Calculated properties

* (101) face of low-cristobalite SiO2 carrying 4.9 Cl atoms per nm², one impact of a neutral 25 eV Ar atom, normal incidence, aim point 0.1 Å from the highest-lying Si, line–atom distances 0.79 Å (Cl, 1.9 Å above top) and 0.10 Å (Si, at top), 0 K slab: r2SCAN molecular dynamics (remark: one trajectory, not a mean) kinetic energy of the remaining atoms at the end of the simulation (382 fs) 5.25 eV, ΔE_pot at end of run (382 fs) 10.30 eV, energy transferred to the surrounding solid, modelled by damping, over the full 382 fs trajectory 8.96 eV